Q: What does HSE06 give for Ag2Al2STe3 (C2, no. 5)?
A: The mass per unit volume is 5.045 g/cc, the average nearest-neighbor distance is 2.491 Å, the cell length a is 12.99 Å, the lattice parameter b is 6.288 Å, the c-axis lattice parameter is 6.171 Å and the lattice parameter β (conventional cell) is 116.6 °.

Q: What does HSE06 give for Zr2RuOsFe2Sn2 (P-42m, no. 111)?
A: The mass per unit volume is 10.82 g/cc, the average nearest-neighbor distance is 2.714 Å, the cell length a is 6.321 Å, the c-axis lattice parameter is 6.322 Å, the mean separation ⟨d⟩ between ruthenium and its 8 closest neighbors is 2.764 Å and the mean separation ⟨d⟩ between osmium and its 8 closest neighbors is 2.755 Å.